First-principles data

With B3LYP-D4/C-PCM with 12 explicit outer waters, we obtain for aqueous [Pb(C4H3O6)(H2O)2]⁻ (square pyramidal, singlet, ligand bound by 1 alcohol O, 1 alcohol OH and 1 carboxyl O, protonated at coordinated alcohol O; ligand, in any protonation state: L-tartrate) an average Pb–O_alc distance of 2.285 Å, an average Pb–O bond distance for coordinated carboxy groups of 2.556 Å, a mean Pb–OH(alcohol) bond length of 2.879 Å, an average Pb–OH₂ bond length of 2.599 Å, a total number of HBs donated to the outer solvating waters of 4 and a number of hydrogen bonds accepted from outer-sphere water molecules of 10.